compound & symmetry & case & method & result \\
\hline
(100) AgTe$_{3}$ surface & Im$\bar{3}$m, #229 & AgTe$_{3}$-terminated, with AgTe$_{3}$ beneath & r2SCAN+rVV10 & displacement of surface silver atoms away from the middle of the slab -0.21 Å \\
(10$\bar{1}$1) Chevrel phase HoMo$_{6}$Se$_{8}$ surface & - & terminated by a half layer of Ho, with Se beneath & r²SCAN & displacement of surface holmium atoms away from the middle of the slab -1.83 Å \\
Mn2Al3 & P4132 & (110) surface, ending in half a plane of Al over Al & r²SCAN & displacement of surface aluminum atoms away from the middle of the slab -0.13 Å \\
(10$\bar{1}$) Sn$_{2}$O$_{3}$ surface & C2/m, #12 & O-terminated, with SnO beneath & r2SCAN+rVV10 & displacement of surface oxygen atoms away from the middle of the slab -0.17 Å \\
(001) C$_{8}$H$_{12}$Cu$_{2}$O$_{8}$P$_{2}$ surface & P2$_{1}$/c, #14 & terminated by H (out of H$_{2}$P), with H (out of HO), HO, a half layer of C, O (out of HO), HP (out of H$_{2}$P) and CH beneath & r2SCAN+rVV10 & displacement of surface hydrogen atoms away from the middle of the slab 0.18 Å \\
Sr3Ru2O7 & Ccce & (110) surface, ending in O (out of SrO2) over SrO (out of SrO2) and O & r²SCAN & displacement of surface oxygen atoms away from the middle of the slab -0.07 Å \\
(0001) hexagonal ErSi$_{2}$ surface & - & terminated by a half layer of Si, with Er beneath & r²SCAN & displacement of surface silicon atoms away from the middle of the slab -0.15 Å \\
(10$\bar{1}$2) ZnPtAsO$_{6}$ surface & P$\bar{3}$1c, #163 & terminated by 2 O, with O beneath & r²SCAN & displacement of surface oxygen atoms away from the middle of the slab 0.04 Å \\
(110) antiperovskite Mn$_{3}$PdN surface & - & terminated by a half layer of Mn, with MnPdN beneath & r²SCAN & displacement of surface manganese atoms away from the middle of the slab -0.09 Å \\
(101) C$_{2}$H$_{3}$CuN$_{4}$S surface & P2$_{1}$/c, #14 & terminated by H (out of NH), with H (out of NH), C (out of CHS), HS (out of CHS), N (out of NH), CuCN, N, N (out of NH) and NH beneath & r2SCAN+rVV10 & displacement of surface hydrogen atoms away from the middle of the slab 0.09 Å \\
(100) BaSrZnAs$_{2}$ surface & Cmc2$_{1}$, #36 & BaSrZnAs$_{2}$-terminated, with BaSrZnAs$_{2}$ beneath & r2SCAN+rVV10 & displacement of surface strontium atoms away from the middle of the slab -0.21 Å; displacement of surface arsenic atoms away from the middle of the slab 0.03 Å; displacement of surface barium atoms away from the middle of the slab 0.05 Å; displacement of surface zinc atoms away from the middle of the slab -0.14 Å \\
(130) Hf$_{3}$GaN surface & Cmcm, #63 & Ga-terminated, with Hf beneath & r²SCAN & displacement of surface gallium atoms away from the middle of the slab 0.10 Å \\
KV4O8 & I4/m & (001) surface, ending in KV4O8 over KV4O8 & r²SCAN & displacement of surface potassium atoms away from the middle of the slab 0.40 Å; displacement of surface vanadium atoms away from the middle of the slab -0.40 Å \\
(010) Sr$_{2}$Cu$_{2}$O$_{5}$ surface & Pbam, #55 & terminated by a half layer of O, with O and Cu beneath & r²SCAN & displacement of surface oxygen atoms away from the middle of the slab -0.23 Å \\
B2 NiSi & Pm-3m & (100) surface, ending in half a plane of Ni over Si & r²SCAN & displacement of surface nickel atoms away from the middle of the slab -0.82 Å \\
(100) Ca$_{2}$Cu$_{3}$O$_{5}$ surface & Cmmm, #65 & Ca$_{2}$Cu$_{3}$O$_{5}$-terminated, with Ca$_{2}$Cu$_{3}$O$_{5}$ beneath & r²SCAN & displacement of surface copper atoms away from the middle of the slab -0.03 Å; displacement of surface oxygen atoms away from the middle of the slab -0.03 Å; displacement of surface calcium atoms away from the middle of the slab -0.15 Å \\